According to r²SCAN, rhombohedral chromium molybdate in R-3 has a formation energy of -2.20 eV per atom.

According to r²SCAN, the (110) surface of MgTaIrZn in F-43m has a surface energy of 2.00 J/m².

At the r2SCAN+rVV10 level, hexagonal thallium indium diselenide(10-12) surface in P63/mmc shows a surface energy of 0.43 J/m².

At the r²SCAN level, triclinic Ag1 F16 In2 Rb1 Zr2(001) surface in P-1 shows a surface energy of 0.37 J/m².

According to r²SCAN, orthorhombic intermetallic ZrGa2 in Imma has a formation energy of -0.64 eV per atom.

At the the study of a defect (r2SCAN+rVV10, along one configuration coordinate) level, Be on Al's site in Al3SbI6 in Cm shows a room-temperature width of the acceptor's emission band of 0.39 eV and a defect's Huang-Rhys factor of 22.8.

At the r²SCAN level, the (100) surface of PdInSn in P42/mmc shows a surface energy of 0.80 J/m².

At the r2SCANh level, rhombohedral Ga13 In14 P28 Sb1 in R3 (spin polarization neglected) shows a density of 4.49 g/cm³.

At the r²SCAN level, a neutral O vacancy in YSc2O4 in Pnma shows a change of the net moment by a vacancy of 0.01 μB.

At the r²SCAN level, antifluorite dimagnesium carbide shows a shear modulus of 89 GPa and a Young's modulus of 205 GPa.

At the r²SCAN level, trigonal magnesium niobate in P3 shows a shear modulus of 70 GPa and a Young's modulus of 179 GPa.

According to r²SCAN, the (110) facet of orthorhombic NbGaSi (niobium gallium silicide) in Fdd2 (remark: on (110), with the saddle 0.20 eV below the gas) has a barrier to splitting gaseous H2 in r2SCAN of 0 eV.

According to r2SCAN+rVV10, MgCdS2 in Pna21 has a density of 3.51 g/cm³, an energy above competing phases of 25 meV/atom and a cohesive energy of 3.54 eV/atom.

At the r²SCAN level, monoclinic C3 Nd4 O4 in P2/m shows a volume of 16.5 Å³ per atom.

At the r2SCAN+rVV10 level, tetragonal CdF2·2H2O(114) surface in I-4m2 (remark: perhaps lowered by a distortion) shows a surface energy of 0.43 J/m².

According to r2SCANh, monoclinic Mg11RuW12O48 (magnesium ruthenium tungsten oxide) in P2 has a formation energy of -2.56 eV per atom.